Computed values

compound & symmetry & system & theory & remark & result \\
\hline
Ag8In3Sn & R3m & +1% uniaxial strain along [0001] & PET-OMat-S (machine-learned potential) & - & E_strain 0.497 meV per atom; uniaxial tensile stress (negative in compression) 0.752 GPa \\
In3Ga4SbAs6 & R3m & -1% biaxial strain in the (0001) plane & PBEsol & - & E_strain 2.167 meV per atom; average in-plane stress (σxx + σyy)/2 (tensile > 0) -1.294 GPa \\
stannite-type CdCu2GeTe4 & - & +2% strain applied along the [001] axis & GAM & - & E_strain 1.112 meV per atom; uniaxial tensile stress (negative in compression) 0.634 GPa \\
tetragonal ZrNbSi2Bi2 & P4mm, tetragonal & -2.4% strain applied along the [001] axis & PBEsol & - & E_strain 5.509 meV per atom; uniaxial tensile stress (negative in compression) -3.571 GPa \\
Ag2SnSSe2 & Cmc21 & +2.25% shear strain between [010] and [100] & SOGGA & - & E_strain 0.480 meV per atom; stress in shear 0.274 GPa \\
Zn3InAlSe6 & R3 & -1.5% biaxial strain in the (0001) plane & MACE-MPA-0 (machine-learned potential) & - & E_strain 3.459 meV per atom; average in-plane stress (σxx + σyy)/2 (tensile > 0) -1.469 GPa \\
monoclinic NiPd2Ti5Si8 & Pm, monoclinic & (001)-plane biaxial strain: -1% & PET-OMat-S (machine-learned potential) & - & E_strain 2.185 meV per atom; average in-plane stress (σxx + σyy)/2 (tensile > 0) -2.398 GPa \\
tetragonal ordered GeTe0.5Se0.5 & P4/mmm, tetragonal & -0.5% strain applied along the [110] axis & rev-vdW-DF2 & - & E_strain 0.363 meV per atom; uniaxial tensile stress (negative in compression) -0.850 GPa \\
orthorhombic Au5Cr3 & Cmmm, orthorhombic & (001)-plane biaxial strain: -3% & PET-OMat-S (machine-learned potential) & not the ground state & E_strain 15.71 meV per atom; average in-plane stress (σxx + σyy)/2 (tensile > 0) -5.118 GPa \\
rhombohedral Gd3CdO & R-3m, rhombohedral & -1% strain applied along the [0001] axis & CHGNet 0.3.0 (machine-learned potential) & - & E_strain 0.464 meV per atom; uniaxial tensile stress (negative in compression) -0.592 GPa \\
tetragonal Ru8W & I4/mmm, tetragonal & +1.5% [001]/[110] shear strain & GFN1-xTB (tight binding) & - & E_strain 1.884 meV per atom; stress in shear 2.764 GPa \\
hexagonal AlZnV4C2 & P-6m2, hexagonal & +1% strain applied along the [1-100] axis & CHGNet 0.3.0 (machine-learned potential) & - & E_strain 0.579 meV per atom; uniaxial tensile stress (negative in compression) 1.274 GPa \\
rhombohedral Ga7As6Sb & R3m, rhombohedral & (0001) biaxial strain, ε∥ = +3%, ε⊥ = 0 & PBEsol & - & E_strain 19.16 meV per atom; average in-plane stress (σxx + σyy)/2 (tensile > 0) 4.195 GPa \\
gamma-bismuth pyrostannate & - & (110)-plane biaxial strain: +2% & r2SCAN & - & E_strain 9.241 meV per atom; average in-plane stress (σxx + σyy)/2 (tensile > 0) 5.587 GPa \\
SrMnSb2 & P4/nmm & -0.75% biaxial strain in the (001) plane & PET-OMat-S (machine-learned potential) & - & E_strain 0.949 meV per atom; average in-plane stress (σxx + σyy)/2 (tensile > 0) -0.741 GPa \\
monoclinic TaCsAs2O8 & C2/m, monoclinic & (010) biaxial strain, ε∥ = +1%, ε⊥ = 0 & PBEsol & - & E_strain 0.152 meV per atom; average in-plane stress (σxx + σyy)/2 (tensile > 0) 0.446 GPa \\
triclinic C10H6Se2 & P-1, triclinic & (001)-plane biaxial strain: -1% & r2SCAN+D3(BJ) & - & E_strain 0.190 meV per atom; average in-plane stress (σxx + σyy)/2 (tensile > 0) -0.259 GPa \\
6H-silicon carbide & P63mc, hexagonal & +1.5% [1-100]/[11-20] shear strain & PET-OMAD-S (machine-learned potential) & - & E_strain 1.270 meV per atom; stress in shear 2.637 GPa \\
stannite Cu2HgSiTe4 & I-42m & +1% uniaxial strain along [100] & PET-MAD-S 1.6 (machine-learned potential) & - & E_strain 0.312 meV per atom; uniaxial tensile stress (negative in compression) 0.367 GPa \\
monoclinic Cu5NiCo4 & Cm, monoclinic & (100)-plane biaxial strain: -1.2% & EAM (force field) & - & E_strain 2.713 meV per atom; average in-plane stress (σxx + σyy)/2 (tensile > 0) -3.247 GPa \\
CsRb4CuSb2 & R-3m & +1.5% shear strain between [0001] and [1-100] & vdW-DF-cx & - & E_strain 0.042 meV per atom; stress in shear 0.028 GPa \\
Al5P4Sb & R3m & +1.5% uniaxial strain along [0001] & PET-OMat-S (machine-learned potential) & - & E_strain 2.172 meV per atom; uniaxial tensile stress (negative in compression) 2.023 GPa \\
tetragonal Co2FeGe & P4/mmm, tetragonal & (001)-plane biaxial strain: +0.8% & MACE-MPA-0 (machine-learned potential) & - & E_strain 0.551 meV per atom; average in-plane stress (σxx + σyy)/2 (tensile > 0) 0.980 GPa \\
Na2ThSb2 & P-3m1 & +1.5% shear strain between [1-100] and [11-20] & SOGGA11 & - & E_strain 0.564 meV per atom; stress in shear 0.288 GPa \\